Calculated properties

The band of the Zr-O stretch of OH bonded to Zr (mixed with the bend of OH bonded to Zr; 2 modes per cell) at the reacting site before the step Zr-O-H* + HfCl4 → Zr-O-HfCl3* + HCl (earlier: ZrCl4 binds at O-H and loses Cl as HCl, then H2O replaces the grafted group's Cl with OH, releasing HCl (three times)) on Q³ α-cristobalite SiO2(101) surface (4.9 SiOH nm⁻²) (cell area 1.6 nm²) was studied in DFT-PBEsol, where its mean length of the stretching bonds equals 2.042 Å.
The band of the Hf-N stretch of N bonded to two C, Ge and Hf (mixed with the skeletal bend at N bonded to two C, Ge and Hf; skeletal bend at Ge bonded to three Ge and N; one mode per cell) at the reacting site after the step Hf(NMe2)4 → Hf(NMe2)3* + NMe2* on pristine Ge(100) in the p(2×2) asymmetric-dimer structure (cell area 1.3 nm²) was studied in DFT-PBEsol (remark: another conformer than in r2SCAN+rVV10; the product may have lower forms), where its mean length of the stretching bonds equals 2.208 Å.
The band of the symmetric N-H stretch of weakly hydrogen-bonded NH2 bonded to Si (one mode per cell) at the reacting site after the step N-HfCl3* + N2H4 → N-HfCl2(NHNH2)* + HCl (earlier: HfCl4 binds at N-H and loses Cl as HCl) on NH2/NH-terminated β-Si3N4(0001) (6.0 NH2 nm⁻², 6.0 NH nm⁻²) (cell area 1.5 nm²) was studied in r2SCAN+rVV10 (remark: the product may have lower forms), where its mean length of the stretching bonds equals 1.010 Å, its Cartesian force constant between the bond's two atoms (along the bond) equals 42.0 eV/Å² and its hydrogen-bond length from H to Cl or N equals 2.44 Å.
The band of the Hf-Cl stretch of Cl bonded to Hf and W (one mode per cell) at the reacting site after the step HfCl4 → HfCl3* + Cl* on bare W(110) (1.1 nm² cell) was studied in DFT-PBEsol (remark: the product may have lower forms), where its mean length of the stretching bonds equals 2.417 Å.